Simulation summary

Calculations on C15 ZrZn2 (No. 227) with SevenNet-0 (machine-learned potential) yield a longitudinal sound speed in the polycrystalline material of 4.554 km/s, a transverse acoustic velocity v_T in polycrystalline form of 1.986 km/s and a θ_D from the mean sound velocity of 259.8 K. As measured, ZrZn2 (Fd-3m) has a Debye temperature of 327 K (cubic Laves phase, MgCu2 type, polycrystal, calorimetric, at 0 K, zero field).

Calculations on titanium orthosilicate (No. 216) with SevenNet-0 (machine-learned potential) yield a longitudinal sound speed in the polycrystalline material of 9.002 km/s, a transverse acoustic velocity v_T in polycrystalline form of 3.631 km/s and a θ_D from the mean sound velocity of 444.6 K.

Calculations on rock-salt MnO (Fm-3m) with MACE-MPA-0 (machine-learned potential) (remark: not the ground state) yield a longitudinal sound speed in the polycrystalline material of 7.277 km/s, a transverse acoustic velocity v_T in polycrystalline form of 3.603 km/s and a θ_D from the mean sound velocity of 530.7 K. As measured, it has a longitudinal speed of sound of 6.828 km/s (rock salt, single crystal, 303 K, Hill average from single-crystal constants, resonance), a transverse speed of sound of 3.587 km/s (rock salt, 280 K, Hill average of single-crystal constants, pulse ultrasonics) and a Debye temperature of 533 K (NaCl structure, from elastic constants, from measured elastic constants).

With DFT-r2SCAN, we obtain for rocksalt tin monotelluride a longitudinal sound speed in the polycrystalline material of 3.663 km/s, a transverse acoustic velocity v_T in polycrystalline form of 2.198 km/s and a θ_D from the mean sound velocity of 227.3 K. When SnTe (Fm-3m) is measured, the longitudinal speed of sound is 3.23 km/s (298 K), the transverse speed of sound is 1838 m/s and the Debye temperature is 175 K (cubic NaCl, calorimetric, 3-D Debye fit to heat capacity, 50 K to room temperature).

Calculations on inverse perovskite strontium lithium hydride (No. 221) with PET-MAD-S 1.6 (machine-learned potential) yield a longitudinal sound speed in the polycrystalline material of 5.838 km/s, a transverse acoustic velocity v_T in polycrystalline form of 4.008 km/s and a θ_D from the mean sound velocity of 584.5 K.

With PET-OMat-S (machine-learned potential), we obtain for LiAg2Al (No. 225) a longitudinal sound speed in the polycrystalline material of 4.239 km/s, a transverse acoustic velocity v_T in polycrystalline form of 2.300 km/s and a θ_D from the mean sound velocity of 303.7 K.

With MACE-MPA-0 (machine-learned potential), we obtain for rock-salt HgS (Fm-3m) (on the lattice of CdS) a longitudinal sound speed in the polycrystalline material of 3.522 km/s, a transverse acoustic velocity v_T in polycrystalline form of 1.557 km/s and a θ_D from the mean sound velocity of 190.1 K. Experimentally, unstrained HgS (cinnabar, P3121) has a longitudinal speed of sound of 2.4 km/s and a transverse speed of sound of 1.27 km/s. Experimentally, unstrained HgS (phase not stated) has a Debye temperature of 152 K (calorimetric, extrapolated to 0 K).

Calculations on LuMg2 (No. 227) with MACE-MPA-0 (machine-learned potential) yield a longitudinal sound speed in the polycrystalline material of 3.883 km/s, a transverse acoustic velocity v_T in polycrystalline form of 2.239 km/s and a θ_D from the mean sound velocity of 252.9 K.

Calculations on L12 ScGa3 with DFT (LDA) yield a longitudinal sound speed in the polycrystalline material of 4.863 km/s, a transverse acoustic velocity v_T in polycrystalline form of 2.715 km/s and a θ_D from the mean sound velocity of 356.3 K.

With PET-MAD-S 1.6 (machine-learned potential), we obtain for CdS2 (No. 205) (on the lattice of ZnS2) a longitudinal sound speed in the polycrystalline material of 5.903 km/s, a transverse acoustic velocity v_T in polycrystalline form of 2.489 km/s and a θ_D from the mean sound velocity of 322.9 K.

With PET-OMat-S (machine-learned potential), we obtain for YAu3 (No. 221) a longitudinal sound speed in the polycrystalline material of 3.042 km/s, a transverse acoustic velocity v_T in polycrystalline form of 0.900 km/s and a θ_D from the mean sound velocity of 111.2 K.

Calculations on gold with PET-OMat-S (machine-learned potential) yield a longitudinal sound speed in the polycrystalline material of 2.723 km/s, a transverse acoustic velocity v_T in polycrystalline form of 0.389 km/s and a θ_D from the mean sound velocity of 50.68 K. Measurements on it find a longitudinal speed of sound of 3240 m/s, or 3.24 km/s (293 K, hard drawn), a transverse speed of sound of 1200 m/s (293 K, hard drawn) and a Debye temperature of 165 K (fcc, 0 K, calorimetric).